{"formula": "diamond-cubic Ge", "sg": "Fd-3m", "case": "N on Ge's site, at the measured lattice, charge 0, Td symmetry", "xc": "RPBE", "remark": "the cell may be too small; may depend on the cell's size and k-points", "interatomic distance d_N–Ge from the defect N, averaged over 4 adjacent Ge atoms [Å]": 2.134}